Computed values

MnFePdNi [P4mm] by GGA-PBEsol → total magnetic moment per atom 1.8 μB per atom
SrAl4O7 [C2/c], neutral Al vacancy (site 2 of 2), 24-atom cell by GGA-PBEsol → M_tot per cell 3 Bohr magnetons, largest atomic spin magnetic moment 0.611 Bohr magnetons
Nb₃V₃Ga₂ [R32, rhombohedral] by GGA-PBE → volume per atom 16 Å³ per atom
CoB [Pnma, orthorhombic], (100) facet, slab thickness = 5.1 Å by MACE-MPA-0 (machine-learned potential) → surface formation energy 2.5 J/m2